Ge/Si(110) heterostructure with an interfacial Ge or Si atom replaced by Te, 2D concentration of 1.59×10¹⁴ atoms per cm² by HSE06 hybrid DFT → solute segregation energy ΔE_seg referenced to a bulk-like site in Si -0.21 eV, solute segregation energy ΔE_seg referenced to a bulk-like site in Ge 0.05 eV, solute energy difference (germanium interior minus silicon interior) -0.26 eV